Simulation summary

When InAs (F-43m) with Sb on 3.12% of the As sites (5.6×10²⁰ cm⁻³) (periodic array of neutral dopants, at the undoped r2SCAN+rVV10 lattice, no spin-orbit coupling) is calculated with r²SCAN (remark: not checked against measurements), the dopant-induced VB edge shift (host-core reference) is 0.033 eV, the spectral weight retained by the valence band edge is 98 %, the proportion of the VBM wavefunction residing on Sb is 5.7 %, the doping-induced conduction band edge shift (aligned at the host cores) is 0.043 eV, the unfolded spectral weight of the conduction band minimum is 99 % and the CBM weight on Sb is 1.1 %.

We ran r²SCAN on r²SCAN+rVV10 geometries on Te-site-doped 2H-MoTe2 (P63/mmc) with an atomic ratio Si/(Te + Si) of 2.08% (5.4×10²⁰ cm⁻³) (bulk layered crystal, periodic array of neutral dopants, at the undoped r2SCAN+rVV10 lattice, no spin-orbit coupling) (remark: not checked against measurements) and found that its dopant-induced VB edge shift (host-core reference) is -0.018 eV, its spectral weight retained by the valence band edge is 95 %, its proportion of the VBM wavefunction residing on Si is 0.1 %, its doping-induced conduction band edge shift (aligned at the host cores) is 0.002 eV, its unfolded spectral weight of the conduction band minimum is 92 % and its CBM weight on Si is 0.2 %.

When β-phase Ga2O3 (C2/m) doped on Ga sites to Ti/(Ti + Ga) = 1.67 at.% (6.3×10²⁰ Ti atoms/cm³) (periodic array of neutral dopants, site beside 6 O, at the undoped r2SCAN lattice, no spin-orbit coupling) is calculated with TASK on r²SCAN geometries (remark: not checked against measurements), the dopant-induced VB edge shift (host-core reference) is -0.006 eV, the spectral weight retained by the valence band edge is 100 %, the proportion of the VBM wavefunction residing on Ti is 0.0 %, the energy of the minority-spin valence band edge relative to the majority-spin edge is -0.003 eV, the doping-induced conduction band edge shift (aligned at the host cores) is 0.052 eV and the unfolded spectral weight of the conduction band minimum is 95 %.

We ran HSE06 on r²SCAN geometries on bulk AlAs (F-43m) in which 3.12% of the aluminum sites are occupied by beryllium (impurity density 6.8×10²⁰ cm⁻³) (periodic array of neutral dopants, at the undoped r2SCAN lattice, no spin-orbit coupling) (remark: not checked against measurements) and found that its dopant-induced VB edge shift (host-core reference) is 0.106 eV, its spectral weight retained by the valence band edge is 99 %, its proportion of the VBM wavefunction residing on Be is 0.9 %, its doping-induced conduction band edge shift (aligned at the host cores) is 0.068 eV, its unfolded spectral weight of the conduction band minimum is 100 % and its CBM weight on Be is 0.9 %.

When AlSb (F-43m) with O on 3.12% of the Sb sites (5.4×10²⁰ cm⁻³) (periodic array of neutral dopants, at the undoped r2SCAN+rVV10 lattice, site symmetry 3m, no spin-orbit coupling) is calculated with r²SCAN (remark: not checked against measurements), the dopant-induced VB edge shift (host-core reference) is -0.027 eV, the spectral weight retained by the valence band edge is 73 %, the proportion of the VBM wavefunction residing on O is 0.7 %, the energy of the minority-spin valence band edge relative to the majority-spin edge is -0.012 eV, the doping-induced conduction band edge shift (aligned at the host cores) is 0.015 eV and the unfolded spectral weight of the conduction band minimum is 79 %.

When bulk CdTe (F-43m) in which 1.56% of the cadmium sites are occupied by indium (impurity density 2.3×10²⁰ cm⁻³) (periodic array of neutral dopants, at the undoped r2SCAN+rVV10 lattice, no spin-orbit coupling) is calculated with TASK on r²SCAN geometries (remark: not checked against measurements; its carriers are neither clearly free nor bound), the dopant-induced VB edge shift (host-core reference) is -0.008 eV, the spectral weight retained by the valence band edge is 100 %, the proportion of the VBM wavefunction residing on In is 0.1 % and the energy of the minority-spin valence band edge relative to the majority-spin edge is 0.005 eV.

When InGaZnO4 (R3m) doped with hafnium to 4.9×10²⁰ atoms/cm³ (4% of the zinc sites) (crystal with Ga and Zn in separate layers, periodic array of neutral dopants, at the undoped r2SCAN lattice, no spin-orbit coupling) is calculated with LAK on r²SCAN geometries (remark: not checked against measurements), the dopant-induced VB edge shift (host-core reference) is -0.025 eV, the spectral weight retained by the valence band edge is 84 %, the proportion of the VBM wavefunction residing on Hf is 0.1 %, the doping-induced conduction band edge shift (aligned at the host cores) is -0.024 eV, the unfolded spectral weight of the conduction band minimum is 99 % and the CBM weight on Hf is 0.4 %.

We ran TASK on r²SCAN geometries on bulk SiGe (F-43m) in which 1.56% of the silicon sites are occupied by thallium (impurity density 3.7×10²⁰ cm⁻³) (ordered alloy, periodic array of neutral dopants, at the undoped r2SCAN lattice, no spin-orbit coupling) (remark: not checked against measurements) and found that its dopant-induced VB edge shift (host-core reference) is 0.159 eV, its spectral weight retained by the valence band edge is 81 %, its proportion of the VBM wavefunction residing on Tl is 5.7 %, its doping-induced conduction band edge shift (aligned at the host cores) is 0.026 eV, its unfolded spectral weight of the conduction band minimum is 98 % and its CBM weight on Tl is 0.5 %.

We ran r²SCAN on bulk BAs (F-43m) in which 1.56% of the boron sites are occupied by zinc (impurity density 5.7×10²⁰ cm⁻³) (periodic array of neutral dopants, at the undoped r2SCAN lattice, no spin-orbit coupling) (remark: not checked against measurements) and found that its dopant-induced VB edge shift (host-core reference) is 0.168 eV, its spectral weight retained by the valence band edge is 83 %, its proportion of the VBM wavefunction residing on Zn is 4.6 %, its doping-induced conduction band edge shift (aligned at the host cores) is 0.036 eV, its unfolded spectral weight of the conduction band minimum is 98 % and its CBM weight on Zn is 0.6 %.

We ran LAK on r²SCAN geometries on ZnSe (F-43m) with I on 3.12% of the Se sites (6.9×10²⁰ cm⁻³) (periodic array of neutral dopants, at the undoped r2SCAN lattice, no spin-orbit coupling) (remark: not checked against measurements) and found that its dopant-induced VB edge shift (host-core reference) is -0.047 eV, its spectral weight retained by the valence band edge is 98 %, its proportion of the VBM wavefunction residing on I is 1.5 %, its doping-induced conduction band edge shift (aligned at the host cores) is -0.022 eV, its unfolded spectral weight of the conduction band minimum is 99 % and its CBM weight on I is 0.9 %.

We ran TASK on r²SCAN geometries on InAlP2 (P-4m2) with Ge on 6.25% of the Al sites (6.8×10²⁰ cm⁻³) (ordered alloy, periodic array of neutral dopants, at the undoped r2SCAN lattice, no spin-orbit coupling) (remark: not checked against measurements) and found that its dopant-induced VB edge shift (host-core reference) is -0.012 eV, its spectral weight retained by the valence band edge is 100 %, its proportion of the VBM wavefunction residing on Ge is 0.4 %, its energy of the minority-spin valence band edge relative to the majority-spin edge is 0.022 eV, its doping-induced conduction band edge shift (aligned at the host cores) is -0.021 eV and its unfolded spectral weight of the conduction band minimum is 99 %.

When Se-doped Ge (Fd-3m, 3.12 at.% substitutional Se, 1.4×10²¹ cm⁻³) (periodic array of neutral dopants, at the undoped r2SCAN lattice, no spin-orbit coupling, conduction band edge taken at L) is calculated with HSE06 on r²SCAN geometries (remark: not checked against measurements; its carriers are neither clearly free nor bound), the dopant-induced VB edge shift (host-core reference) is -0.192 eV, the spectral weight retained by the valence band edge is 93 % and the proportion of the VBM wavefunction residing on Se is 3.3 %.

When bulk ZnSe (F-43m) in which 3.12% of the zinc sites are occupied by indium (impurity density 6.9×10²⁰ cm⁻³) (periodic array of neutral dopants, at the undoped r2SCAN lattice, no spin-orbit coupling) is calculated with LAK on r²SCAN geometries (remark: not checked against measurements; its carriers are neither clearly free nor bound), the dopant-induced VB edge shift (host-core reference) is -0.004 eV, the spectral weight retained by the valence band edge is 99 %, the proportion of the VBM wavefunction residing on In is 0.4 % and the energy of the minority-spin valence band edge relative to the majority-spin edge is 0.012 eV.

We ran r²SCAN on BAs (F-43m) with a substitutional germanium concentration of 2.3×10²¹ cm⁻³ (6.25% of the arsenic sublattice) (periodic array of neutral dopants, at the undoped r2SCAN lattice, no spin-orbit coupling) (remark: not checked against measurements) and found that its dopant-induced VB edge shift (host-core reference) is 0.238 eV, its spectral weight retained by the valence band edge is 96 %, its proportion of the VBM wavefunction residing on Ge is 6.5 %, its doping-induced conduction band edge shift (aligned at the host cores) is 0.145 eV, its unfolded spectral weight of the conduction band minimum is 99 % and its CBM weight on Ge is 2.5 %.

When CdTe (F-43m) with Cl on 6.25% of the Te sites (9.0×10²⁰ cm⁻³) (periodic array of neutral dopants, at the undoped r2SCAN+rVV10 lattice, no spin-orbit coupling) is calculated with LAK on r²SCAN geometries (remark: not checked against measurements), the dopant-induced VB edge shift (host-core reference) is -0.116 eV, the spectral weight retained by the valence band edge is 90 %, the proportion of the VBM wavefunction residing on Cl is 0.7 %, the doping-induced conduction band edge shift (aligned at the host cores) is -0.281 eV, the unfolded spectral weight of the conduction band minimum is 92 % and the CBM weight on Cl is 2.4 %.